We ran r2SCAN on AlYTeO6 [P-31c, trigonal] and found that its density is 5.28 g/cm³, its energy above competing phases is -11 meV/atom and its cohesive energy is 5.60 eV/atom.
When WAlSi (tungsten aluminum silicide) [Fdd2, orthorhombic] is calculated with r2SCAN, the density is 9.33 g/cm³, the energy above competing phases is 21 meV/atom, the cohesive energy is 5.64 eV/atom and the states at Fermi level is 0.42 per eV per atom.
When K3Sr3Zn [Imm2] is calculated with r2SCAN, the density is 1.84 g/cm³, the energy above competing phases is 146 meV/atom and the states at Fermi level is 0.98 per eV per atom.
When Mg3NiSi3 [C2/m] is calculated with r2SCAN, the density is 3.09 g/cm³, the energy above competing phases is 59 meV/atom, the cohesive energy is 3.62 eV/atom and the states at Fermi level is 0.29 per eV per atom.